Computed values

compound  space group  case  theory  remark  result
*CH₃OH → *CH₂OH + *H on CO*-precovered Ir(111), 7.8 CO* nm⁻²  -  1.03 nm² cell  optB88-vdW//rev-vdW-DF2  the same calculation in rev-vdW-DF2 missed its lab check on clean surfaces' barriers; the layer rearranges into a higher form than its reference, and a lower one may exist  barrier height from the adsorbed reactant to the transition state 1.13 eV; reverse activation barrier from the separately adsorbed products 1.02 eV; transition-state energy referenced to the vapour-phase reactant 0.67 eV; transition-state energy relative to that on the clean surface, both referenced to the gas phase 0.58 eV
Bi diffusion in fcc Rh (bulk)  -  -  r²SCAN  this method missed its lab check  relative energy of substitutional Bi, referenced to the most stable Bi state there 0.00 eV; energy of the Bi_Rh–V_Rh pair relative to the most stable Bi state there 1.20 eV
Ge(111), with one H on each top Ge atom, after adsorbing 4.8 HCl per nm²  -  1.25 nm² cell  RPBE//r²SCAN+rVV10  a rebuilt layer, which a real surface needn't reach; r2SCAN+rVV10 missed its lab check on level shifts  shift of the vacuum level from the unmodified surface, relative to the potential deep in the slab 0.75 eV
gas-phase reaction Ru(dmbd)(CO)2 + C6H5OH → RuH(OC6H5)(dmbd)(CO)2  -  second reactant: a molecular model of a phenolic hydroxyl; surface modeled: an oxidised carbon mask, or a resist; dmbd: 2,3-dimethylbutadiene  ωB97X-D3(BJ)  -  ΔS of reaction at 1 bar and 298 K -194.9 J/(mol K); zero-point energy correction to the reaction enthalpy -1.4 kJ mol⁻¹
adsorbed SiF₄ on the silicon-terminated (210) surface of HfSi (indexed with b < c < a)  -  -  rev-vdW-DF2  -  nearest surface Hf distance from adsorbate F 2.51 Å; longest intra-adsorbate F-Si bond length 1.60 Å
β-Si3N4(0001) with 6.0 Si-H and 6.0 NH per nm²  -  Br atom (no bond to the surface; accepting 3 H bonds from N) of reacted HBr (split into Br (with no bond to the surface) and H (on N)), coverage 0.67 per nm²  PBEsol ΔSCF on r²SCAN+rVV10 geometries  not checked against measurements; other products may be lower  Br 3d5/2 binding energy minus that of Br bonded to H in gaseous HBr -5.72 eV
saturated AlN(101̄0) with one Al–OH bond per topmost Al and one N–H bond per topmost N  -  band of the O-H stretch of weakly hydrogen-bonded OH bonded to Al and Mo (one mode per cell) at the reacting site after the step O-H* + MoO2Cl2 → O-MoO2Cl* + HCl, 0.9 nm² cell  GGA-PBEsol  not checked against measurements; the product may have lower forms  integrated IR absorption intensity per cell, polarised along the surface normal 4.9 km/mol
In-for-Zr substitution in amorphous ZrB₂  -  mean over sites  PBEsol on r²SCAN geometries  not checked against measurements; a learned potential made the glass  ΔE_sub, reference: bulk In, bulk Zr 3.27 eV
HfO2  Pca21  La on Hf's site, net spin 3 μB at charge +2 and 2 μB at charge +1  r²SCAN  the same atoms are lower as another defect; the spin is unsure; one charge would lose its carrier to a band; from an extrapolated curve; such barriers missed their lab check, and real ones can be far lower  ΔEb for hole capture, q = +1 (classical, from potential energy curves along the configuration coordinate) 0.31 eV; Eb (Marcus), hole capture, q = +1 0.31 eV
beta-Ga₂O₃  C2/m, monoclinic  substitutional K impurity at the Ga site (K_{Ga}), on the Ga site with 6 O neighbours at a mean 2.00 Å, net spin 0 μB at charge 0 and 1 μB at charge -1  r²SCAN  one charge is never the lowest (negative U)  ΔQ (0/-1) 4.70 amu^½ Å; peak atomic displacement for the 0/-1 charge-state pair 0.55 Å
NiAl(110) (Al/Ni-terminated, 3.2 PF₃ per nm² precoverage) with adsorbed AlH₃(N(CH₃)₃)  -  0.94 nm² cell  RPBE//rev-vdW-DF2  the same calculation in rev-vdW-DF2 missed its lab check on clean surfaces  surface binding energy of the adsorbate, Eb (negative if bound) -0.70 eV; coverage-induced change in adsorption energy from the clean surface (positive if weaker) 0.36 eV
precursor complex for gas-phase protolysis, SnCl₂ + CH₃C(O)OH → Sn(CH₃C(O)O)Cl + HCl  -  singlet  ωB97X-D3(BJ)  -  tin–chlorine distance for the bond that the reaction cleaves 2.45 Å; Sn-Cl Mayer bond order (bond broken by the reaction) 0.77; hydrogen–oxygen distance for the bond that the reaction cleaves 1.00 Å; H-O Mayer bond order (bond broken by the reaction) 0.86; Sn-O bond distance (bond that forms during the reaction) 2.28 Å; Sn–O Mayer BO (bond made in the reaction) 0.32